* monoclinic ZrO₂, N_O center, charge 0, spin 1/2, on the O site with 3 Zr at a mean 2.09 Å, about C1 symmetry, nucleus: Zr with 6 O at 2.04 to 2.27 Å and 1 N at 2.20 Å, 2.2 Å from the atom with the most spin: HSE06 (remark: this charge is never the stable one) C_Q(⁹¹Zr) -28.9 MHz, η_EFG 0.61, site spin magnetisation (Voronoi-cell integration) -0.007 electrons, local s-channel spin population (PAW-sphere projection) -0.003 electrons, d contribution to the site's PAW-sphere spin magnetisation -0.009 electrons, f-orbital spin population in the atom's PAW sphere 0.001 electrons